Computed values

Compound & Symmetry & System & Functional & Remark & Substitution energy E$_{sub}$ [eV] \\
\hline
YInV2O8 & I-4m2 & Mo substituting for V (site 2 of 2), 1 in 8 & DFT-PBEsol & - & 2.29 \\
NbTa$_{4}$Hf$_{3}$C$_{8}$ & Cm & O at the C position (site 2 of 8), on 1 of 24 sublattice sites & DFT-PBEsol & - & -3.45 \\
CdHgS2 & Pna21 & Se substituting for S (site 2 of 2), 1 in 16 & DFT (r2SCAN) & - & 0.07 \\
AlScO$_{3}$ perovskite & Pnma & Li at the Al position, on 1 of 8 sublattice sites & DFT-PBEsol & doubtful & 7.18 \\
InIr$_{4}$La$_{2}$As$_{3}$ & P$\bar{4}$m2 & Ge at the As position (8-fold site), on 1 of 12 sublattice sites & r²SCAN-L & doubtful: it includes the strain energy of another functional's geometry & 0.01 \\
PtRh$_{2}$YB & P2/m & Zr at the Y position, on 1 of 6 sublattice sites & MACE-MPA-0 (machine-learned potential) & - & 0.45 \\
Ag2HgGeSe3Te & Cm & Cu substituting for Ag, 1 in 8 & DFT (r2SCAN) & - & -0.11 \\
CuNi$_{4}$Ta & F$\bar{4}$3m & Pd at the Ni position, on 1 of 16 sublattice sites & DFT (r2SCAN) & - & 0.53 \\